Simulation summary

(110)-oriented orthorhombic La2Pt3Ge surface (Pmm2) | DFT-r2SCAN | E_surf: 1.0 J/m²